First-principles data

formula, symmetry, system, theory, remark, result
In₂Al₅P₄As₃, R3m, "neutral vacant In site (site 2 of 2), 42 atoms/cell", r²SCAN, doubtful, net spin moment of the cell 0.991 μB
Cu₂SnBr₆, -, "neutral Cu antisite on the Sn site in a sheet, 36 atoms/cell", HSE, -, net spin moment of the cell 1 μB; largest spin moment on one atom 0.529 μB
InBiO₄, Cmmm, "N replacing O (next to 2 Bi and 1 In), 1 of 16 replaced", EV93, -, net spin moment of the cell 1 μB; largest spin moment on one atom 0.629 μB
CdHg₂SSe₂, Cm, "As replacing S, 1 of 6 replaced", HISS, doubtful, net spin moment of the cell 1 μB
Ga2AlBN4, P-42m, "neutral Ga vacancy, 32-atom cell", r2SCAN+D4, -, net spin moment of the cell 3 μB; largest spin moment on one atom 0.451 μB
3R β-CuCNS, R3m, "V substituting for Cu, 12.5% V", GGA-PBEsol, -, net spin moment of the cell 4 μB; largest spin moment on one atom 2.146 μB
2H-silver aluminate, -, "Pt replacing Al, 1 of 8 replaced", BEEF-vdW, doubtful, net spin moment of the cell 0.187 μB; largest spin moment on one atom 0.084 μB
Cs2SrCdCl6, Fm-3m, "neutral Cl vacancy, 30-atom cell", r²SCAN, -, net spin moment of the cell 1 μB; largest spin moment on one atom 0.267 μB
wolframite-type magnesium tungstate, -, "Co replacing W, 25% Co substitution", r²SCAN, -, net spin moment of the cell 3 μB; largest spin moment on one atom 1.408 μB
Sn₅Ge₃Si₄, P3m1, "N replacing Ge (site 1 of 3), 1 of 9 replaced", GGA-PBEsol, doubtful, net spin moment of the cell 0.265 μB; largest spin moment on one atom 0.017 μB
zircon-type hafnium silicate, -, "Ru replacing Si, 1 of 8 replaced", r2SCAN+D3(BJ), -, net spin moment of the cell 2 μB; largest spin moment on one atom 1.055 μB
Rb4HCl2Br, P2/m, "neutral Cl vacancy (site 2 of 2), 32-atom cell", r2SCAN+D3(BJ)-ATM, -, net spin moment of the cell 1 μB; largest spin moment on one atom 0.017 μB
wurtzite GaN, P63mc, "Cl substituting for N, 5.56% Cl", r²SCAN, doubtful, net spin moment of the cell 0.182 μB; largest spin moment on one atom 0.007 μB
Ti₂AgAl₃, R3̄m, "neutral vacant Ag site, 24 atoms/cell", HSE, doubtful, net spin moment of the cell 8.749 μB; largest spin moment on one atom 1.208 μB
wolframite-type indium vanadate, -, "Te replacing vanadium, 1 of 4 replaced", LDA+U, -, net spin moment of the cell 1.001 μB; largest spin moment on one atom 0.603 μB
KTlS₃, Cc, "P replacing S (next to 2 S), 1 of 24 replaced", GGA-PBEsol, -, net spin moment of the cell 1 μB; largest spin moment on one atom 0.190 μB
SrS₂O₆ (strontium dithionate), -, "Cl replacing S in a sheet, 25% Cl substitution", MS2, -, net spin moment of the cell 1 μB; largest spin moment on one atom 0.207 μB
Cd5HgSSe5, R3, "neutral H interstitial, 24-atom cell", SCAN+rVV10, "doubtful: the moment doesn't fit the electron count, so bands are partly filled on this k-mesh", net spin moment of the cell 0.778 μB; largest spin moment on one atom 0.182 μB
Sm3AlC, Pm-3m, "neutral Al vacancy, 40-atom cell", HSE, doubtful, net spin moment of the cell 123.4 μB
GeS₂ (germanium disulfide), Fdd2, "Mg replacing Ge (site 1 of 2), 1 of 12 replaced", r²SCAN, -, net spin moment of the cell 2 μB; largest spin moment on one atom 0.329 μB
GaAl₂P₃, P6₃mc, "neutral vacant Ga site, 36 atoms/cell", WC, -, net spin moment of the cell 1.089 μB; largest spin moment on one atom 0.211 μB
cubic calcium metasilicate perovskite, Pm3̄m, "Sb replacing Ca, 1 of 8 replaced", r²SCAN, -, net spin moment of the cell 0.988 μB; largest spin moment on one atom 0.450 μB
RbTl₂InBr₄, P2/m, "neutral Tl antisite on the Br site (next to 1 In, 2 Rb and 3 Tl), 32 atoms/cell", mBEEF, doubtful, net spin moment of the cell 2.003 μB; largest spin moment on one atom 0.282 μB
Zn₄P₆N₁₂S, I4̄3m, "Sn replacing P, 1 of 12 replaced", AM05, -, net spin moment of the cell 0.946 μB; largest spin moment on one atom 0.058 μB
VSe, Cmcm, "Cu substituting for V, 1 in 16", GGA-PBEsol, "doubtful: the moment doesn't fit the electron count, so bands are partly filled on this k-mesh", net spin moment of the cell 2.582 μB; largest spin moment on one atom 2.054 μB
HfZr3O8, P-4m2, "Y substituting for Zr (site 1 of 2), 16.7% Y", r²SCAN, -, net spin moment of the cell 0.995 μB; largest spin moment on one atom 0.105 μB
Yb₄Rh₇Sb₆, Im3̄m, "Co replacing Rh (6-fold site), 1 of 14 replaced", PBEsol+SOC, doubtful; 4f moments left out, net spin moment of the cell 1.524 μB
Mg₂Al₂Se₃Te₂, P3̄m1, "neutral Al antisite on the Mg site, 36 atoms/cell", rVV10, doubtful, net spin moment of the cell 0.108 μB; largest spin moment on one atom 0.026 μB
Pb₃Zr₂TiO₉, P3m1, "neutral Ti antisite on the Pb site (site 2 of 3), 30 atoms/cell", GGA-PBEsol, -, net spin moment of the cell 2 μB; largest spin moment on one atom 0.942 μB
ScRuPb₂O₆, P2₁/c, "neutral vacant Sc site, 40 atoms/cell", HSEsol, not the ground state, net spin moment of the cell 9.002 μB; largest spin moment on one atom 1.528 μB
ordered Ga₀.₁₂₅Al₀.₈₇₅P, P4̄2m, "Si replacing Al (site 2 of 4), 1 of 14 replaced", GGA-PBEsol, doubtful, net spin moment of the cell 0.136 μB; largest spin moment on one atom 0.011 μB
La2W2O9, P-1, "Hf substituting for La (site 2 of 2), 1 in 4", r²SCAN, -, net spin moment of the cell 1 μB